Simulation summary

With HSE06, we obtain for SnInAg₄ in Amm2 a density of states N(E) averaged over approximately E_F ± 0.4 eV of 0.218 states/eV per atom and a mixing enthalpy with respect to Cmcm Ag₂In and Cmcm Ag₂Sn of -8.140 meV per atom. Calculations on Zr2Co2FeNi in C2/m (on the lattice of Zr2Co2NiPd) with PBEsol yield a density of states N(E) averaged over approximately E_F ± 0.2 eV of 0.980 states/eV per atom, a DOS spin polarization near E_F of -26.36 % and a highest spin moment of any atom of 1.717 Bohr magnetons. With PBEsol+DMFT, we obtain for AlCo₂FeC in P4/mmm (biaxially strained by -2% in the (100) plane) a computed electronic band gap of 0.00 eV. With PBE0, we obtain for Sn₆Si₃Ge in R3m (pressure: 1.5 GPa) a computed electronic band gap of 0.86 eV. Calculations on AlGaNi₂ in P4/mmm with PBEsol yield a density of states N(E) averaged over approximately E_F ± 0.2 eV of 0.404 states/eV per atom, a mean Fermi speed of 7.011 10⁵ m/s, an isotropic shear modulus μ (Hill approximation) of 63.69 GPa, an isotropic Young's modulus in the Voigt–Reuss–Hill (VRH) scheme of 170.5 GPa, an elastic tensor component C11 of 211.7 GPa and an elastic tensor component C12 of 157.7 GPa. With PBEsol, we obtain for KAg2BiCl6 in R-3 (remark: without LO-TO splitting) a maximum zone-center phonon frequency (no LO-TO splitting) of 243 cm⁻¹. With SCAN0, we obtain for AlGaInAs₃ in Cc a computed electronic band gap of 2.26 eV. With mTASK, we obtain for Mo₂YLaN₆ in Amm2 a computed electronic band gap of 1.54 eV. With MACE-MPA-0 (machine-learned potential), we obtain for aluminium orthophosphate in P2₁ a lowest q = 0 optical phonon frequency ν_opt (minus sign if imaginary) of 43.65 cm⁻¹. Calculations on O1-NiO2 in P-3m1 with HSE06+D3 yield a unit-cell edge length a of 2.761 Å, a D_calc of 4.975 g/cm^3 and an average nearest-neighbour interatomic distance of 1.846 Å. With rVV10, we obtain for Sn₂SSeTe₂ in P3m1 a volume of 28.5 Å³/atom. With B3LYP, we obtain for stannite Cu2ZnSiTe4 in I-42m (+1.5% uniaxial strain along [110]) a volume of 28.6 Å³/atom. Calculations on Ta₂CN in Amm2 with PBEsol yield an intrinsic resistivity at 300 K of 40.2 μΩ·cm. Calculations on MgSiP₂O₈ in C2/m with MGGAC yield an electron effective mass m* of 0.47 m_e. With TASK, we obtain for Co₄Fe₃Ge in P4/mmm (pressure: 8 GPa) a density of states N(E) averaged over approximately E_F ± 0.2 eV of 0.185 states/eV per atom, a DOS spin polarization near E_F of 49.15 % and a highest spin moment of any atom of 3.159 Bohr magnetons. With AM05, we obtain for SnCdNa₂Br₆ in R3 a ΔE_f of -1.24 eV atom⁻¹. With PBEsol, we obtain for ZnPtGe₄N₄ in P4₂/mcm a ΔE_f of 0.93 eV atom⁻¹. Calculations on HfNb2WN4 in Pmm2 with PBEsol yield a density of states N(E) averaged over approximately E_F ± 0.2 eV of 0.221 states/eV per atom, an isotropic shear modulus μ (Hill approximation) of 203.1 GPa, an isotropic Young's modulus in the Voigt–Reuss–Hill (VRH) scheme of 507.0 GPa, a ν (Hill average) of 0.248, a polycrystalline P-wave velocity of 7.130 km s⁻¹ and a transverse elastic wave velocity in the polycrystal of 4.127 km s⁻¹. Calculations on SnPbCa₂O₆ in P2₁/c with r2SCAN+rVV10 yield an electron effective mass m* of 0.47 m_e. With PBEsol, we obtain for AlGaCo₂ in Fm3̄m (remark: without LO-TO splitting) a maximum zone-center phonon frequency (no LO-TO splitting) of 343 cm⁻¹. Calculations on SnTaV₂ in Cmcm ((001)-plane biaxial strain: -2.25%, cell clamped out of plane) with HSE06 (remark: without LO-TO splitting) yield a maximum zone-center phonon frequency (no LO-TO splitting) of 318 cm⁻¹. Calculations on BiInBa₂O₆ in Fm3̄m with MACE-MPA-0+D3(BJ) (machine-learned potential) yield a volume of 15.5 Å³/atom. With HSE06+BSE, we obtain for CaOBr in C2/m an E_b (lowest direct exciton) of 2.930 eV and an optical gap (lowest bright exciton) of 4.240 eV. With PBEsol, we obtain for Cu4Cd2SiGeS8 in Pm (remark: doubtful) a low-frequency dielectric constant of 10.9.